DFT results

| crystal | functional | remark | result |
|---|---|---|---|
| Al(111) on Al-ended LiAlO2(101) (γ-LiAlO2 structure) | r2SCAN+rVV10 | this method failed a lab check: a work of adhesion's change between two substrates | interfacial work of separation 1.60 J m⁻²; work of adhesion (capped at twice the metal surface energy) 1.60 J m⁻²; Young's contact angle 56.4 deg |
| BaCu4S3 (011) (Cmcm) on GaAs (110) (F-43m) | r2SCAN+rVV10 | - | interfacial work of separation 0.866 J m⁻²; minimum interfacial distance 2.30 Å; interface dipole Δ -0.216 eV |
| LaSF (001) (P4/nmm) on Si (100) (Fd-3m) | r2SCAN+rVV10 | - | interfacial work of separation 1.02 J m⁻²; minimum interfacial distance 2.29 Å; interface dipole Δ -0.514 eV |
| NbGa3 (101) (I4/mmm) on AgGaTe2 (110) (I-42d) | r2SCAN+rVV10 | this method failed a lab check: work of separation | interfacial work of separation 1.40 J m⁻² |
| I-4 ZnAl2Te4(100) on F-43m CdS(100) | r2SCAN+rVV10 | - | interfacial work of separation 1.61 J m⁻²; minimum interfacial distance 2.22 Å; interface dipole Δ -0.566 eV |
| NbAu2 (10-11) (P6/mmm) on TiSi (210) (Pnma) | r2SCAN+rVV10 | - | interfacial work of separation 2.86 J m⁻²; minimum interfacial distance 2.47 Å; contact potential difference 0.175 eV |
| RbCaF3 (100) (Pm-3m) on MoTe2 (0001) (P6_3/mmc) | r2SCAN+rVV10 | - | interfacial work of separation 0.275 J m⁻²; minimum interfacial distance 3.34 Å; interface dipole Δ -0.226 eV |
| Ca2SnO4 (010) (Pbam) on ZrSiO4 (110) (I4_1/amd), fit 2 | r2SCAN+rVV10 | - | interfacial work of separation 1.19 J m⁻²; minimum interfacial distance 2.07 Å; interface dipole Δ -2.85 eV |
| rhombohedral trifluoride-structured AlF3 (10−10)–In (101) interface | r2SCAN+rVV10 | this method failed a lab check: a work of adhesion's change between two substrates | interfacial work of separation 0.150 J m⁻²; work of adhesion (capped at twice the metal surface energy) 0.154 J m⁻²; Young's contact angle 135 deg |
| Ti (0001) (P6_3/mmc) on HfRu (111) (Pm-3m) | r2SCAN+rVV10 | - | interfacial work of separation 5.01 J m⁻²; minimum interfacial distance 2.31 Å; contact potential difference 0.421 eV |
| Ta5N6 (0001) (P6_3/mcm) on W (110) (Im-3m), fit 2 | r2SCAN+rVV10 | - | interfacial work of separation 2.98 J m⁻²; minimum interfacial distance 2.71 Å; contact potential difference -1.03 eV |
| Sn(100) on Ga-ended Ti2GaC(0001) (211 MAX structure) | r2SCAN+rVV10 | - | interfacial work of separation 1.46 J m⁻²; work of adhesion (capped at twice the metal surface energy) 1.19 J m⁻²; Young's contact angle 0 deg; interface distance d_int 2.42 Å |
| Pm-3m Pd3Sn(100) on P-4m2 InGaSb2(001) [zincblende (100)] | r2SCAN+rVV10 | this method failed a lab check: work of separation | interfacial work of separation 2.36 J m⁻² |
| K (110) (Im-3m) on W (110) (Im-3m) | r2SCAN+rVV10 | - | interfacial work of separation 1.12 J m⁻²; minimum interfacial distance 3.22 Å; contact potential difference -2.58 eV |
| Y2C (0001) (R-3m) on InGaSb2 (112) (P-4m2) [zincblende (110)] | r2SCAN+rVV10 | this method failed a lab check: work of separation | interfacial work of separation 2.08 J m⁻² |
| W5Si3 (100) (I4/mcm) on Sr3GeO (010) (Pnma) | r2SCAN+rVV10 | this method failed a lab check: work of separation | interfacial work of separation 1.67 J m⁻² |
| TbAs (100) (Fm-3m) on Al (100) (Fm-3m) | r2SCAN+rVV10 | - | interfacial work of separation 1.12 J m⁻²; minimum interfacial distance 2.54 Å; contact potential difference -0.295 eV |
| Fm-3m Ar(100) on Pm-3m ScF3(100) | r2SCAN+rVV10 | - | interfacial work of separation 0.113 J m⁻²; minimum interfacial distance 2.86 Å; interface dipole Δ -0.388 eV |
| Pa-3 PtAs2(110) on I-42d CuInSe2(110) | r2SCAN+rVV10 | - | interfacial work of separation 1.23 J m⁻²; minimum interfacial distance 2.36 Å; interface dipole Δ -0.0427 eV |
| MgBe2N2 (0001) (P-3m1) on Ba2ZrS4 (001) (I4/mmm) | r2SCAN+rVV10 | - | interfacial work of separation 0.481 J m⁻²; minimum interfacial distance 2.34 Å; interface dipole Δ 0.353 eV |
| ZrB2 (0001) (P6/mmm) on BaCl2 (001) (Pnma), fit 3 | r2SCAN+rVV10 | this method failed a lab check: work of separation | interfacial work of separation 0.787 J m⁻² |
| HfO2 (100) (polar orthorhombic hafnia type)–Au (111) interface | r2SCAN+rVV10 | this method failed a lab check: a work of adhesion's change between two substrates | interfacial work of separation 0.640 J m⁻²; work of adhesion (capped at twice the metal surface energy) 0.641 J m⁻²; Young's contact angle 118 deg |
| P6/mmm LaZn5(10-10) on Cmcm Hf3AlN(001) | r2SCAN+rVV10 | - | interfacial work of separation 2.94 J m⁻²; minimum interfacial distance 2.41 Å; contact potential difference 0.180 eV |
| AlN (11-20) (P6_3mc) on Cs2SnCl6 (100) (Fm-3m) | r2SCAN+rVV10 | - | interfacial work of separation 0.254 J m⁻²; minimum interfacial distance 2.49 Å; interface dipole Δ 1.66 eV |